First-principles data

ScSbSe2Te (R3m, rhombohedral) by SevenNet-l3i5+D3(BJ) (machine-learned potential) -> volume 26 Å³/atom
In2Sc4AlN7 (Imm2, orthorhombic) by DFT (PBE) -> volume 12 Å³/atom